Simulation summary

RPBE predicts that Cl substituting for Al at the Σ3 (112)[1-10] symmetric tilt grain boundary in CsCl-type IrAl (one solute atom per 0.88 nm²) (remark: not checked against measurements) has an energy change on moving the solute from a substitutional site in bulk IrAl to the most stable segregation site of -0.77 eV.
RPBE predicts that substitutional Cl on Al sites at the IrAl(110)/O-terminated α-quartz SiO2(0001) coincidence interface (1 solute per 1.27 nm², 10:6 surface unit cell match, twist angle 0°, SiO2 strain 1.4% and -0.6%) (remark: not checked against measurements; an idealized interface, with no sites tried inside the SiO2; the partner has distorted; the solute relaxes over 1 Å off that site) has an energy change on moving the solute from a substitutional site in bulk IrAl to the most stable segregation site of -3.20 eV.